Q: What does MACE-MPA-0 (machine-learned potential) give for a neutral Sc vacancy (site 2 of 3) in Sc6Cu2O (P21/c) (36-atom cell, from the pure elements) (remark: doubtful)?
A: The ΔEf is 1.93 eV.